According to HSEsol, AuCu₂SbS₄ [I4̄2m] has a compression modulus of 79 GPa.
According to r²SCAN50, ScBiSe₃ [P2₁/m] has an atomic volume of 28.9 Å³ per atom.
According to DFT (r2SCAN), TaPd₂ [Immm] ([001] axis strained uniaxially by -1.5%) has a density of states within about 0.2 eV of the Fermi energy of 0.560 states/eV per atom, an average band velocity magnitude at E_F of 5.450 10⁵ m/s, an elastic strain energy of 2.705 meV/atom and a uniaxial stress σ (positive in tension) of -3.872 GPa.
According to PET-OMat-S+D3(BJ) (machine-learned potential), Ga₂Al₂BP₅ [R3m] has a shear modulus (VRH average) of 51.94 GPa, a Young's modulus E in the Hill approximation of 131.8 GPa, a C11 of 163.9 GPa, a C12 of 58.49 GPa, a C13 of 51.07 GPa and a C33 of 209.8 GPa.